DFT results

At the PET-MAD-S 1.6 (machine-learned potential) level, SnSi₃C₂Ge₂ (space group Pm) shows a bulk modulus B of 109 GPa.